First-principles data

- rock-salt ZrN (space group Fm-3m): rSCAN near-Fermi-level density of states (DOS, window half-width ≈ 0.4 eV) 0.314 states/eV per atom
- Cu$_5$NiSn$_2$ (space group Pmm2), neutral missing Cu atom (site 2 of 3), cell size N$_{atoms}$ = 32: r2SCAN+rVV10 near-Fermi-level density of states (DOS, window half-width ≈ 0.4 eV) 0.375 states/eV per atom
- CGe$_3$Si$_2$ (space group P3m1): rVV10 near-Fermi-level density of states (DOS, window half-width ≈ 0.4 eV) 0.131 states/eV per atom
- LiMg$_6$MnO$_8$ (space group P4/mmm), neutral missing O atom (next to 4 Mg and 2 Mn), cell size N$_{atoms}$ = 32: DFT-PBEsol near-Fermi-level density of states (DOS, window half-width ≈ 0.4 eV) 0.044 states/eV per atom, spin polarization near E$_F$ 19.82 %, total spin moment per cell 7.996 μB, largest single-site spin moment (m$_{max}$) 3.224 μB